## gaseous AsCl2(NiPr2), name: dichloro(diisopropylamino)arsine
ωB97X-D3(BJ) results
As–Cl interatomic distance (central atom to ligand): 2.198 Å
d(As–N): 1.781 Å
bond angle ∠(Cl–As–Cl): 95 deg
∠Cl–As–N: 100 deg